Calculated properties

[HSE06 on r2SCAN geometries] a-InZnO (In:Zn = 1:1), Zn atom (bonded to 4 O; to 5 O without the defect; 2.58 Å from the defect) at an O vacancy holding two H (charge +2; as one H on metal and a hydroxyl; the missing O was bonded to 2 In and 2 Zn; nearest metals Zn at 1.9 Å, In at 2.1 Å, Zn at 2.6 Å, In at 3.0 Å and In at 3.6 Å) (remark: such values missed their lab check; a learned potential made the glass): ⁶⁷Zn quadrupole coupling C_Q (eQV_zz/h) = 18.7 MHz